DFT results

Crystal  Symmetry  Case  Method  Remark  Result
Na<sub>2</sub>AgAuSe<sub>2</sub>  P-6m2  on the lattice of Na2AgAuTe2  SCAN  -  mean density of states in a window of roughly ±0.2 eV centred on E<sub>F</sub> 0.052 states/eV per atom
Sr<sub>2</sub>BiI  P4/mmm  on the lattice of Ca2BiI  PBEsol  -  mean density of states in a window of roughly ±0.2 eV centred on E<sub>F</sub> 0.164 states/eV per atom; Fermi velocity averaged over the Fermi surface 4.008 10⁵ m/s; Voigt–Reuss–Hill shear modulus 19.43 GPa; Young's modulus (Voigt–Reuss–Hill average) 51.59 GPa; elastic modulus C<sub>11</sub> 66.93 GPa; elastic modulus C<sub>12</sub> 58.22 GPa
full-Heusler TiRu<sub>2</sub>Si  -  -0.5% uniaxial strain along [110]  optB88-vdW  -  mean density of states in a window of roughly ±0.2 eV centred on E<sub>F</sub> 0.025 states/eV per atom; strain-induced change in total energy 0.305 meV per atom; uniaxial tensile stress (negative in compression) -1.485 GPa
Nb<sub>7</sub>Ge  I4/mmm  -  PBEsol  -  mean density of states in a window of roughly ±0.2 eV centred on E<sub>F</sub> 1.097 states/eV per atom
Fe₃DyB₂  P6/mmm  -  HSE06  doubtful  mean density of states in a window of roughly ±0.2 eV centred on E<sub>F</sub> 0.268 states/eV per atom
SrTaO3  I4/mcm  +1% uniaxial strain along [110]  PBEsol  -  mean density of states in a window of roughly ±0.2 eV centred on E<sub>F</sub> 0.241 states/eV per atom; strain-induced change in total energy 1.191 meV per atom; uniaxial tensile stress (negative in compression) 3.128 GPa
V3Cr4Si  Pmmm  -  SOGGA  -  mean density of states in a window of roughly ±0.2 eV centred on E<sub>F</sub> 0.996 states/eV per atom
ThCu2Sb2  P-3m1  -  OFR2  -  mean density of states in a window of roughly ±0.2 eV centred on E<sub>F</sub> 0.112 states/eV per atom
W2Ru  P-3m1  on the lattice of V2Ru  r2SCAN  -  mean density of states in a window of roughly ±0.2 eV centred on E<sub>F</sub> 0.867 states/eV per atom; Voigt–Reuss–Hill shear modulus 132.0 GPa; Young's modulus (Voigt–Reuss–Hill average) 367.0 GPa; elastic modulus C<sub>11</sub> 793.7 GPa; elastic modulus C<sub>12</sub> 495.3 GPa; elastic modulus C<sub>13</sub> 380.3 GPa
SrCaCu2As2  P-3m1  +1.5% uniaxial strain along [0001]  LDA  -  mean density of states in a window of roughly ±0.2 eV centred on E<sub>F</sub> 0.141 states/eV per atom
hexagonal ZrO  -  +0.5% biaxial strain in the (0001) plane  LDA  -  mean density of states in a window of roughly ±0.2 eV centred on E<sub>F</sub> 0.066 states/eV per atom
Ca2PdAu3In2  P3m1  at 4 GPa  PBEsol+SOC  -  mean density of states in a window of roughly ±0.2 eV centred on E<sub>F</sub> 0.470 states/eV per atom
PoSe<sub>3</sub>  Im-3m  -  MS0  -  mean density of states in a window of roughly ±0.2 eV centred on E<sub>F</sub> 0.555 states/eV per atom; Fermi velocity averaged over the Fermi surface 13.15 10⁵ m/s
Hf<sub>3</sub>Nb<sub>2</sub>N<sub>5</sub>  C2/m  -  r2SCAN  -  mean density of states in a window of roughly ±0.2 eV centred on E<sub>F</sub> 0.283 states/eV per atom
Ti₂ReS₃Se₃  Cm  with the lattice vectors of Hf₂ReS₃Se₃  r2SCAN+rVV10  -  mean density of states in a window of roughly ±0.2 eV centred on E<sub>F</sub> 0.242 states/eV per atom
ZrPb  Cmcm  -  r2SCAN+SOC  -  mean density of states in a window of roughly ±0.2 eV centred on E<sub>F</sub> 0.480 states/eV per atom; Fermi velocity averaged over the Fermi surface 2.874 10⁵ m/s